SnSi4Ge2C (Pm) (+1% biaxial strain in the (001) plane) was studied in r²SCAN, where its cell length a equals 6.273 Å, its b-axis lattice constant equals 3.818 Å, its length of lattice vector c equals 6.613 Å, its calculated density equals 4.072 g cm⁻³, its nearest-neighbor distance averaged over all atoms equals 2.190 Å and its shortest Si–neighbor distance in the first coordination shell equals 1.888 Å.